| Crystal | Functional | Remark | Result |
|---|---|---|---|
| a (20-21) grain boundary in Ru with S in hole 3 | LDA (CP2K, unrelaxed, minimal basis) | - | RA product 0.3936 fΩ m² |
| As hopping along Si²⁺-O-Si³⁺ at a rough Si(001)/SiO2 interface (across 30: Si-O-Si 171°) at +6.0% strain | r²SCAN (CP2K, on a learned potential's structure) | - | total-energy change for the migration step -0.0592 eV; E_mig 1.44 eV |
| -4%-strained aluminum (111) surface with adsorbed O atoms | PET-MAD (a learned potential) | - | O adatom adsorption energy (1/4 ML) -5.36 eV; differential adsorption energy of oxygen on going from 1/4 to 1/2 monolayer -5.40 eV; E_ads(O) from 1/2 to 1 ML -5.63 eV; vertical vibrational frequency of oxygen at a coverage of 1/4 monolayer 438 cm^-1 |
| B_Si defect at film site 2 of Si/a-Ti0.50Si0.50 interface sample 14 (coordination environment: 4 Ti, 2 Si) | PET-MAD (a learned potential, unrelaxed) | - | segregation energy with respect to a bulk site -0.746 eV |
| Si migration via O-Si⁴⁺-O at the Si(110)/SiO2 interface under -4.0% strain (model C, around site 4, Si-O-Si angles 129° and 130°) | PET-MAD (a learned potential) | - | energy of formation relative to the atom in the silicon crystal 4.80 eV; E_mig 0.823 eV |
| Mo Σ11(332) GB + Mo vacancy (largest-volume site) | LDA (CP2K, unrelaxed, minimal basis) | - | RA product 0.598 fΩ m² |
| Σ3(112) Mo GB with O inserted in cavity 3 | r²SCAN (CP2K, on a learned potential's structure) | - | RA product 1.312 fΩ m² |
| Sn_Si defect at film site 11 of Si/a-Ti0.50Si0.50 interface sample 7 (coordination environment: 7 Ti, 2 Si) | PET-MAD (a learned potential, unrelaxed) | - | segregation energy with respect to a bulk site 0.813 eV |
| S hopping along Si⁰-Si³⁺-O at a Si(110)/SiO2 interface, model D (entry 13: Si-Si 2.41 Å, Si-O-Si 127°) | PET-MAD (a learned potential) | - | total-energy change for the migration step 3.89 eV; E_mig 4.23 eV |
| second configuration of the Mo Σ19(116) GB with interstitial C at site 1 | PET-MAD (a learned potential) | - | ΔE_seg per defect -1.38 eV; grain-boundary energy γ_GB 1.35 J/m^2; grain-boundary free volume 0.277 Å |
| oxygen on Pt(111), after 300 L of O2 at 600 K | the mean of r²SCAN and BEEF-vdW | a saddle wasn't confirmed | E_ad of the most recently adsorbed O atoms -1.08 eV; integral adsorption energy per O atom -1.07 eV |
| reaction F2(HO)Si–OH + HF + HF → products | B3LYP-D4 (PySCF) | - | energy barrier -0.045 eV; energy change of the reaction -0.322 eV |
| a Σ13(510) grain boundary in W with S in hole 1 | r²SCAN (CP2K, on a learned potential's structure) | - | RA product 1.132 fΩ m² |
| +7.5%-strained Re(1 ML)/Pt(111) surface with adsorbed oxygen | PET-MAD (a learned potential) | - | O adatom adsorption energy (1/4 ML) -6.22 eV; differential adsorption energy of oxygen on going from 1/4 to 1/2 monolayer -5.09 eV; E_ads(O) from 1/2 to 1 ML -2.86 eV; vertical vibrational frequency of oxygen at a coverage of 1/4 monolayer 391 cm^-1 |
| hydrogen diffusion via Si⁰–Si²⁺–O in Si(001)/SiO2 interface model A (entry 20, d(Si–Si) = 2.36 Å, ∠Si–O–Si = 139°) with charge q = +1 | HSE06 (CP2K, on relaxed structures) | - | total-energy change for the migration step -0.145 eV; E_mig 1.69 eV |
| Tl jump along Si(0)-Si(2+)-O in model A of the SiO2/Si(001) interface (entry 20, Si-Si bond length 2.36 Å, Si-O-Si bond angle 139°) at an applied strain of -7.0% | PET-MAD (a learned potential) | - | energy of formation relative to the atom in the silicon crystal 1.22 eV; total-energy change for the migration step -0.017 eV |
| Ru (11-22) GB with a vacancy at the compressed site (2× supercell) | PET-MAD (a learned potential) | - | ΔE_seg per defect 0.17 eV; grain-boundary energy γ_GB 1.35 J/m^2; grain-boundary free volume 0.365 Å |
| P for Si in plane 5 (site 1, with 4 Si as neighbours) at a contact of amorphous Ti0.33Si0.67 on Si, sample 1 | a tunnelling model on r²SCAN (VASP, relaxed, force limit: 0.01) | - | log₁₀ of the contact resistance-area product in Ω·cm² -9.55 |
| aluminum replacing germanium at site 4 (surrounded by 2 Ni and 2 Ge) in atomic plane 1 of sample 3 of an amorphous Ni0.50Ge0.50 contact on germanium | PET-MAD (a learned potential, unrelaxed) | - | segregation energy with respect to a bulk site -0.15 eV |
| B in a void of the film (site 1, with 2 Co as neighbours) at a contact of amorphous Co0.50Si0.50 on Si, sample 4 | r²SCAN (VASP, relaxed) | - | segregation energy with respect to a bulk site 0.344 eV; ΔSBH for electrons 0.111 eV; V_doped − V_undoped 2.69 Å3 |
| Si⁴⁺→O→Al hop of Se in Al-substituted a-SiO2 (Al on Si⁴⁺ site, model B, across no. 2, θ(Si–O–Si) = 117°) | r²SCAN (VASP, relaxed) | - | total-energy change for the migration step -1.41 eV; E_mig 0.131 eV |
| insertion of SnH(CH3) into the H3Sn–I bond | ωB97M-V (Psi4) | - | binding energy (BE) of the intermediate complex 41.43 kJ mol⁻¹; ΔE‡_ins -10.73 kJ mol⁻¹; energy of reaction -140.68 kJ mol⁻¹ |
| O2 on the Ta(110) surface with 1/4 monolayer of preadsorbed oxygen | PET-MAD (a learned potential) | - | E_a for O2 dissociation 0.00 eV; reaction energy for dissociative O2 adsorption -11.3 eV |
| Σ13(510) W grain boundary co-doped with B in interstitial position 1 and Si on the open W site | PET-MAD (a learned potential, grain ang: 16, relaxed ang: 12) | - | ΔE_seg per defect -1.64 eV; grain-boundary free volume 1.03 Å |